| formula | symmetry | system | method | remark | ⁷³Ge Fermi contact hyperfine interaction [MHz] | anisotropic ⁷³Ge hyperfine coupling constant b (A∥ = a + 2b) [MHz] |
|---|---|---|---|---|---|---|
| diamond-cubic Ge | Fd-3m | interstitial Mn, at the measured lattice, charge +2, spin 5/2, about Td symmetry, nucleus: Ge with 4 Ge at 2.45 to 2.52 Å and 1 Mn at 2.58 Å, 2.58 Å from the atom with the most spin, mean of 4 alike | DD-PBE0 on HSE06 geometries | the isotropic part lacks core polarization | 0.71 | 0.52 |